Calculated properties

## wurtzite BeO in P63mc, Ga migration by the interstitial mechanism, path: the lowest for long-range travel within one plane, charge +1
DFT-r2SCAN results
remark: a rival form or path lies close; not checked against measurements
migration volume (positive if pressure raises the barrier): 2.8 Å3
rate of change of the diffusion barrier with equibiaxial tensile strain in the (001) plane: 46 meV/%
minimum strain derivative of the migration barrier over orientations, uniaxial stress along [100] (tensile strain positive): -19 meV/%
highest change in migration barrier per unit tensile strain over all orientations, uniaxial stress along [100]: 46 meV/%

## 4H-SiC (P63mc) with V on 6.25% of the Si sites (3.0×10²¹ cm⁻³), periodic array of neutral dopants, site beside 4 C (quasi-cubic), at the undoped r2SCAN lattice, no spin-orbit coupling
HSE06 on r2SCAN geometries results
remark: not checked against measurements
V contribution to the conduction band minimum: 18 %
spin splitting at the bottom of the conduction band (E_minority − E_majority): 0.012 eV

## Hf in P63/mmc, Re diffusion via vacancies, on the Hf sublattice, in a pair with one Hf vacancy
DFT-r2SCAN results
remark: not checked against measurements
E_m in the (001) plane: 1.03 eV
upper bound on the migration barrier for three-dimensional diffusion: 1.19 eV
E_saddle,max (solute hops) − E_min (solute–vacancy pair): 1.03 eV
solute–vacancy binding energy (positive = attractive): 0.22 eV

## hydrogenated amorphous silicon (a-Si:H) containing 10% hydrogen (H12Si108 supercell), one Xe atom, most favorable site in one cell, center to nearest glass atom 2.55 Å before insertion, shortest contact after insertion 2.72 Å for Xe–H, no thermal motion
r2SCAN+rVV10 results
remark: a learned potential made the glass
Bader topological charge of Xe: 0.01 e
Δr_max of the host atoms: 0.19 angstrom
distortion energy of the glass matrix: 0.07 eV

## HfO2 in Pca21, pair made of Si on the Hf site and an O-site vacancy (Si_{Hf}–V_{O}), charge +1, spin 1/2, on the O site with 4 Hf at a mean 2.18 Å, about C1 symmetry, nucleus: Hf with 6 O at 2.02 to 2.26 Å, with the most spin
PBEsol on HSE06 geometries results
remark: hardly checked against measurements for such a metal; the electron may be partly the host's own; the orbital term is left out, and may be large; the isotropic part lacks core polarization
¹⁷⁷Hf isotropic hyperfine parameter a_iso: 153 MHz
axial part (A∥ − A_iso)/2 of the ¹⁷⁷Hf hyperfine tensor: 12.0 MHz

## tungstenite (WS2) in P63/mmc, N on the S site (N_{S}), 2H polytype, at the measured lattice, charge 0, C3v symmetry, atom: the defect's N, with 3 W as neighbours
DFT-r2SCAN results
largest eigenvalue of the on-site force-constant matrix (all other atoms held fixed): 18.1 eV/Å²
self-force constant along the middle principal axis with the rest of the lattice frozen: 17.8 eV/Å²
minimum principal value of the onsite force-constant tensor Φ_ii (all other atoms clamped): 17.4 eV/Å²

## single Ca atom on Se-deficient freestanding monolayer 1T-HfSe2, with a closest pair of Se atoms removed from the top and bottom surfaces
RPBE on r2SCAN+rVV10 geometries results
remark: the same calculation in r2SCAN+rVV10 missed its lab check; the empty opening is metastable
binding energy at the most stable site, relative to the free atom (positive = bound): 2.40 eV
ΔE_min (ref. adatom on pristine sheet): 0.35 eV

## first intermediate in the aqueous cleavage of the Si-O bond of SiF3-OAl(OH)3⁻ (a cluster model of a silicate of Al) by HF, 3 further explicit waters, etchant at 1 mol/L, associative path; at this point: adduct
B3LYP-D4/C-PCM results
Si–O(leaving group) distance: 1.610 angstrom

## amorphous phase of In-Ga-Zn-O with 3:2:1 cation stoichiometry, O atom (neighbours In at 2.18 Å (which has 5 O), In at 2.26 Å (6 O), In at 2.28 Å (6 O), In at 2.32 Å (5 O); 2.53 Å from the defect) at an O vacancy (charge +2; the missing O was bonded to 4 In; nearest metals In at 2.3 Å, In at 2.4 Å, In at 2.6 Å, In at 2.7 Å and Ga at 3.3 Å)
LAK with a full core hole on r2SCAN geometries results
remark: such values missed their lab check; a learned potential made the glass; the structure isn't a minimum in HSE06
O K-edge XAS onset shift vs. the same atom in the defect-free structure: -0.21 eV
defect-induced shift of the same atom's O K-edge absorption centroid: 0.03 eV

## HfSiO4 in I41/amd, Pb on Hf's site
DFT-r2SCAN results
nearest-neighbor Pb-O distance (charge state 0): 2.16 angstrom
off-centre displacement of the Pb atom at charge 0: 0.00 angstrom
nearest-neighbor Pb-O distance (charge state -2): 2.33 angstrom
off-centre displacement of the Pb atom at charge -2: 0.00 angstrom

## indium gallium oxide (amorphous, 1 In per 1 Ga), O atom (bonded to 1 In and 2 Ga at 1.85 to 2.24 Å), pristine structure from quench run 6
LAK on r2SCAN geometries results
remark: such values missed their lab check; a learned potential made the glass
¹⁷O quadrupole coupling constant (C_Q): -4.24 MHz

## reaction Ru(Me-amd)2(CO)2* → Ru(Me-amd)2(CO)* + CO* on Ru(0001) precovered with 5.0 CH3 per nm², 1.59 nm² cell, Me-amd: N,N'-dimethylacetamidinate
rev-vdW-DF2 results
remark: this method missed its lab check on clean surfaces' barriers; the clean surface was searched harder than the layer; it binds differently on the clean surface
transition-state energy relative to that on the clean surface, both referenced to the gas phase: 2.94 eV

## BaF2 (111) surface, reaction Ba(Me2amd)2* → Ba vacancy + Ba(Me2amd)2(g) (Me2amd = N,N'-dimethylacetamidinate) at a top Ba atom (originally bonded to 7 F), surface area of 1.48 nm² per cell
RPBE//r2SCAN+rVV10 results
remark: not checked against measurements
energy to desorb the etch product: 1.88 eV

## HfH(cyclo[CCHCHCHCH])Cl adsorbed on Hf/N-terminated HfN(100)
rev-vdW-DF2 results
net Bader charge of the adsorbate: -0.77 e
change in work function due to adsorption of one adsorbate per 1.03 nm²: 0.43 eV
highest unscaled harmonic adsorbate frequency ω_max: 3127 cm-1

## alpha-GaN, Pt at an interstitial site (Pt_{i}), charge +3, spin 1/2, about C1 symmetry, nucleus: Ga with 4 N at 1.82 to 2.08 Å and 1 Pt at 2.40 Å, 2.4 Å from the atom with the most spin
PBEsol on HSE06 geometries results
remark: this charge is never the stable one; the isotropic part lacks core polarization
A_iso(⁶⁹Ga): -23.2 MHz
⁶⁹Ga anisotropic hyperfine parameter b (A∥ = a + 2b): 1.11 MHz

## SiH2I2* dissociation to SiH2I* + I* on the (111) face of Si-terminated NiSi2 carrying 1.7 PF3 per nm², in-plane cell area 1.15 nm²
optB88-vdW//rev-vdW-DF2 results
remark: not checked against measurements; an adsorbed state may be short-lived
energy of reaction with all species adsorbed separately: -1.25 eV

## oxidation of the Cd–Te bond in the CdTe cluster model Cd(OH)(H2O)2-TeH by Br2 in aqueous solution, stepwise oxidation mechanism, 3 additional explicit waters, etchant concentration 1 mol/L
r2SCAN-D4/SMD//B3LYP-D4 results
remark: this method missed its lab check; in ωB97M-V/SMD it lies below a neighboring minimum, so is no barrier from that side; the vibrations don't confirm a saddle; a structure keeps a stray imaginary mode; includes the metal's uptake of water; the metal may hold too few waters
Gibbs energy of the fourth transition state relative to the separated reactants (Cd-Br forms and Cd-Te breaks, 25 °C): -168.3 kJ/mol

## the gas-phase dissociative electron attachment e⁻ + MoO2H(iPr-amd) → Mo(O)H(iPr-amd) + O⁻, iPr-amd: N,N'-diisopropylacetamidinato
PBE0-D3(BJ)//ωB97X-D3(BJ) results
remark: not checked against measurements; a ground state's spin is unsure
thermodynamic threshold (T = 0 K): 4.77 eV

## gaseous La(iPr-fmd)2, name: bis(N,N'-diisopropylformamidinato)lanthanum
G0W0@ωB97X-D3(BJ)//ωB97X-D3(BJ) results
remark: not checked against measurements
binding energy of occupied level 7, counted from the highest, with levels of like energy grouped: 10.9 eV
binding energy of occupied level 8, counted from the highest, with levels of like energy grouped: 11.5 eV
binding energy of occupied level 9, counted from the highest, with levels of like energy grouped: 12.1 eV
binding energy of occupied level 10, counted from the highest, with levels of like energy grouped: 12.2 eV
binding energy of occupied level 11, counted from the highest, with levels of like energy grouped: 12.4 eV
binding energy of occupied level 12, counted from the highest, with levels of like energy grouped: 12.7 eV

## Ru2Al3 in I4/mmm, Mo migration by the vacancy mechanism, on Al's site, paired with a vacancy of Al
RPBE on r2SCAN geometries results
remark: not checked against measurements
solute–vacancy binding energy (positive = attractive): 0.20 eV

## amorphous ZnSnO3 with one added Co atom, E_F = (E_VBM + E_CBM)/2
HSE06 on r2SCAN geometries results
remark: not checked against measurements; a learned potential made the glass; charge or spin leaves the guest in some cells; an electronic state is unsure; this method may prefer other sites
most stable charge state: 2 e

## AlInP2 in P-4m2, Na on the Al site (Na_{Al})
DD-RSH-CAM results
remark: a further charge may be stable
lowest value of q among the stable charge states: -2 e

## ZnF2 (101) surface, reaction ZnCl* + F* + HCl(g) → ZnCl2* + HF(g) at a top Zn atom (originally bonded to 5 F), surface area of 1.32 nm² per cell
rev-vdW-DF2//r2SCAN+rVV10 results
remark: not checked against measurements; a state may be metastable
reaction energy of ligand uptake: -0.29 eV

## the reaction RhCl3* + H* → RhCl2* + HCl* on Al/Rh-terminated RhAl(110) precovered with 11.9 H per nm², 1.01 nm² cell
harmonic transition-state theory on optB88-vdW//rev-vdW-DF2 results
remark: the same calculation in rev-vdW-DF2 missed its lab check on clean surfaces' barriers; it may split as it lands; the layer rearranges into a higher form than its reference, and a lower one may exist; may be too fast, as any rise to the separated fragments isn't counted
log₁₀(k_1/s⁻¹), forward step, per site with θ = 1 for each adsorbed reactant, T = 200 °C: -4.7
log₁₀(k_1/s⁻¹), forward step, per site with θ = 1 for each adsorbed reactant, T = 300 °C: -1.5
log₁₀(k_1/s⁻¹), forward step, per site with θ = 1 for each adsorbed reactant, T = 400 °C: 0.7

## ZrHfO4 in Pc, Al on the Hf site (Al_{Hf}), M_tot = 2 μ_B at q = +1, M_tot = 1 μ_B at q = 0
DFT-r2SCAN results
remark: the same atoms are lower as another defect; one charge would lose its carrier to a band; such energies were too low in their lab check
classical (Franck-Condon) emission energy for radiative electron capture at charge +1: 3.52 eV

## ZnTe (F-43m) with As on 6.25% of the Te sites (1.1×10²¹ cm⁻³), periodic array of neutral dopants, at the undoped r2SCAN+rVV10 lattice, no spin-orbit coupling
LAK on r2SCAN geometries results
remark: not checked against measurements
carrier group velocity at the Fermi surface divided by that of the pristine host band, corrected for the array's zone folding: 0.99
fraction of spectral weight remaining in the unfolded band at the Fermi surface (FS): 87 %
projection of the band onto As atoms at the Fermi surface: 9.0 %
contribution of the replaced host atom to the band at the Fermi surface before doping: 5.1 %

## diamond-cubic Ge in Fd-3m, Si on Ge's site next to Si on Ge's site, at the measured lattice, charge 0, D3d symmetry, local vibrational mode: the highest of 3, shared by the defect's Si and Si
DFT-r2SCAN results
mode kinetic energy fraction on the second of the defect's two Si atoms: 0.49
kinetic energy distribution (KED) fraction for one of the two Si atoms in the defect: 0.48
angular deviation from ⟨111⟩ of the motion of the other atom of the defect's silicon pair: 0 °

## indium zinc oxide (amorphous, 1 In per 2 Zn), O atom (neighbours Zn at 1.89 Å (which has 4 O), Zn at 1.90 Å (4 O), In at 2.19 Å (5 O); 3.12 Å from the defect) at an O vacancy (charge 0; the missing O was bonded to 2 In and 2 Zn; nearest metals Zn at 1.5 Å, Zn at 1.6 Å, In at 2.3 Å, In at 2.6 Å and Zn at 2.9 Å)
r2SCAN ΔSCF results
remark: not checked against measurements; a learned potential made the glass
ΔE_B(O 1s) with respect to the pristine-film O average: -0.02 eV

## gallium zinc oxide (amorphous, 1 Ga per 5 Zn), O atom (bonded to 4 Zn; 3.87 Å from the defect) at interstitial H (charge -1; as a hydroxyl; nearest metals Zn at 2.4 Å, Zn at 2.5 Å, Zn at 2.5 Å, Zn at 2.8 Å and Zn at 3.1 Å)
HSE06 on r2SCAN geometries results
remark: such values missed their lab check; a learned potential made the glass; it may ionize in a larger cell; metals trap two of the electrons, and in HSE06 such forms are almost never as stable as charge +1
¹⁷O quadrupole coupling constant (C_Q): -1.69 MHz

## reaction Ti(N(CH3)2)CpN* → Ti(N(CH3)2)(Cp)* + N* on N/Ti-terminated TiN(100)
harmonic transition-state theory on optB88-vdW//rev-vdW-DF2 results
remark: the same calculation in rev-vdW-DF2 missed its lab check on barriers
log10 k_fwd (s⁻¹) at 200 °C: -16.4
log10 k_fwd (s⁻¹) at 300 °C: -11.2
log10 k_fwd (s⁻¹) at 400 °C: -7.5
log10 of the reverse reaction rate per site in s⁻¹ at unit coverages and 300 °C: 11.0

## hydroxylated α-Al2O3(0001) termination with 15.3 μ-OH/nm², surface O atom (bonded to H and 2 Al, and to Ir of the adsorbate; donating an H bond to O; 0.1 Å above the adsorbate-free surface's top heavy atom; one of 2 alike) beside the adsorbed product of the step O-H* + Ir(acac)3 → O-Ir(acac)2* + Hacac, areal coverage of 0.73 per square nanometer
r2SCAN+rVV10 results
remark: the product may have lower forms
d(O–H): 0.97 angstrom
distance from O to its nearest bonded Al neighbour: 1.85 angstrom
longest O-Al bond distance: 2.19 angstrom
oxygen–iridium bond distance to the adsorbate: 2.05 angstrom
H-bond distance between its own H and the accepting O atom: 1.86 angstrom

## diamond cubic Si in Fd-3m, pair made of Al at a substitutional site and Au at a substitutional site (Al_{Si}–Au_{Si}), charge 0, spin 1, about C3v symmetry, nucleus: Al with 3 Si at 2.43 Å and 1 Au at 2.56 Å, part of the defect, 2.56 Å from the atom with the most spin
r2SCAN on HSE06 geometries results
remark: the ground state is unsure
²⁷Al C_Q: 16.3 MHz
spin density integrated over the atom's Voronoi cell: 0.025 electrons